First-principles data

r²SCAN run on diffusion of the pair of substitutional Mg and a vacancy on Al sites along the Σ3 (112)[1-10] symmetric tilt grain boundary in CsCl-type IrAl (remark: not checked against measurements) finished: E_segr vs the same defect in bulk IrAl (<0 = bound) = 0.32 eV